Crystal, Space group, Case, Method, Work function φ [eV]
CaNi2Cu4, I4/mmm, "(100) surface, 9.3 Å thick film", N12, 3.78